Computed values

According to r2SCAN meta-GGA, Ga₄Cu₁₅Si (#123) has a R(450 nm) of 61 %, a R(550 nm) of 69 %, a R(633 nm) of 70 % and a R(650 nm) of 71 %.
At the r2SCAN meta-GGA level, Ir₂RhFe (#123) shows a R(450 nm) of 72 %, a R(550 nm) of 73 %, a R(633 nm) of 74 % and a R(650 nm) of 74 %.
At the r2SCAN meta-GGA level, Y7Mg (Fm-3m) shows a R(450 nm) of 51 %, a R(550 nm) of 56 %, a R(633 nm) of 63 % and a R(650 nm) of 64 %.
According to r2SCAN meta-GGA, Pt₆PdSb (#123) has a R(450 nm) of 60 %, a R(550 nm) of 64 %, a R(633 nm) of 66 % and a R(650 nm) of 66 %.
According to r2SCAN meta-GGA, HfZrBiP (P-6m2) has a R(450 nm) of 44 %, a R(550 nm) of 46 %, a R(633 nm) of 47 % and a R(650 nm) of 47 %.
At the r2SCAN meta-GGA level, SnPdSm (#62) shows a R(450 nm) of 39 %, a R(550 nm) of 41 %, a R(633 nm) of 45 % and a R(650 nm) of 46 %.
According to r2SCAN meta-GGA, C15 Laves phase Rh₂Ce has a R(450 nm) of 58 %, a R(550 nm) of 61 %, a R(633 nm) of 64 % and a R(650 nm) of 64 %.
According to r2SCAN meta-GGA, AlW₂V₅ (#139) has a R(450 nm) of 53 %, a R(550 nm) of 52 %, a R(633 nm) of 57 % and a R(650 nm) of 59 %.
According to r2SCAN meta-GGA, In₂RuSc₅ (#55) has a R(450 nm) of 48 %, a R(550 nm) of 49 %, a R(633 nm) of 51 % and a R(650 nm) of 53 %.
According to r2SCAN meta-GGA, AlVTi₂ (#123) has a R(450 nm) of 57 %, a R(550 nm) of 55 %, a R(633 nm) of 54 % and a R(650 nm) of 54 %.
At the r2SCAN meta-GGA level, Al₆ZnAu₂ (#71) shows a R(450 nm) of 56 %, a R(550 nm) of 39 %, a R(633 nm) of 31 % and a R(650 nm) of 30 %.
According to r2SCAN meta-GGA, PaRhTlS₃ (#63) has a R(450 nm) of 32 %, a R(550 nm) of 31 %, a R(633 nm) of 33 % and a R(650 nm) of 34 %.
According to r2SCAN meta-GGA, Al₃Er₂Si₂ (#12) has a R(450 nm) of 58 %, a R(550 nm) of 57 %, a R(633 nm) of 57 % and a R(650 nm) of 57 %.
At the r2SCAN meta-GGA level, SrZr2Pt2 (I4/mmm) shows a R(450 nm) of 44 %, a R(550 nm) of 43 %, a R(633 nm) of 41 % and a R(650 nm) of 40 %.
According to r2SCAN meta-GGA, Er2Mg2Ru (I4/mmm) has a R(450 nm) of 58 %, a R(550 nm) of 56 %, a R(633 nm) of 60 % and a R(650 nm) of 61 %.
According to r2SCAN meta-GGA, GaAl14Si (Amm2) has a R(450 nm) of 92 %, a R(550 nm) of 92 %, a R(633 nm) of 92 % and a R(650 nm) of 92 %.
At the r2SCAN meta-GGA level, InY₂ (#194) shows a R(450 nm) of 42 %, a R(550 nm) of 44 %, a R(633 nm) of 48 % and a R(650 nm) of 49 %.
According to r2SCAN meta-GGA, Sr2Ir3PtGe4 (P-4m2) has a R(450 nm) of 48 %, a R(550 nm) of 52 %, a R(633 nm) of 59 % and a R(650 nm) of 62 %.
According to r2SCAN meta-GGA, ordered ZrGa₀.₇₅Al₀.₂₅ (#25) has a R(450 nm) of 43 %, a R(550 nm) of 39 %, a R(633 nm) of 44 % and a R(650 nm) of 45 %.
According to r2SCAN meta-GGA, HfNiP (Pnma) has a R(450 nm) of 44 %, a R(550 nm) of 48 %, a R(633 nm) of 52 % and a R(650 nm) of 52 %.
At the r2SCAN meta-GGA level, Zn₄Cu₃Ca₂ (#69) shows a R(450 nm) of 70 %, a R(550 nm) of 70 %, a R(633 nm) of 70 % and a R(650 nm) of 70 %.
At the r2SCAN meta-GGA level, LaGa2Al3 (C2/m) shows a R(450 nm) of 65 %, a R(550 nm) of 65 %, a R(633 nm) of 67 % and a R(650 nm) of 67 %.
At the r2SCAN meta-GGA level, ordered Ba₀.₅Sr₀.₅Ag (#38) shows a R(450 nm) of 53 %, a R(550 nm) of 49 %, a R(633 nm) of 56 % and a R(650 nm) of 57 %.
According to r2SCAN meta-GGA, Ca4HgSn2 (R-3m) has a R(450 nm) of 58 %, a R(550 nm) of 56 %, a R(633 nm) of 58 % and a R(650 nm) of 58 %.
According to r2SCAN meta-GGA, SrLaIr (P21/m) has a R(450 nm) of 39 %, a R(550 nm) of 38 %, a R(633 nm) of 40 % and a R(650 nm) of 42 %.
According to r2SCAN meta-GGA, Al₄Ag₅ (#12) has a R(450 nm) of 69 %, a R(550 nm) of 69 %, a R(633 nm) of 71 % and a R(650 nm) of 72 %.
According to r2SCAN meta-GGA, AuNiV₂ (#123) has a R(450 nm) of 58 %, a R(550 nm) of 57 %, a R(633 nm) of 56 % and a R(650 nm) of 56 %.
At the r2SCAN+rVV10 level, Sr₄P (#221) shows a R(450 nm) of 39 %, a R(550 nm) of 34 %, a R(633 nm) of 29 % and a R(650 nm) of 29 %.
According to r2SCAN meta-GGA, La8ZnAl2 (Immm) has a R(450 nm) of 66 %, a R(550 nm) of 68 %, a R(633 nm) of 69 % and a R(650 nm) of 69 %.
At the r2SCAN meta-GGA level, ZrSc₂Se₄ (#12) shows a R(450 nm) of 28 %, a R(550 nm) of 20 %, a R(633 nm) of 23 % and a R(650 nm) of 25 %.
At the r2SCAN meta-GGA level, AuAgLaSr (#38) shows a R(450 nm) of 47 %, a R(550 nm) of 47 %, a R(633 nm) of 59 % and a R(650 nm) of 61 %.
At the r2SCAN meta-GGA level, Ga₃Ag₂Ba₂ (#12) shows a R(450 nm) of 51 %, a R(550 nm) of 56 %, a R(633 nm) of 56 % and a R(650 nm) of 57 %.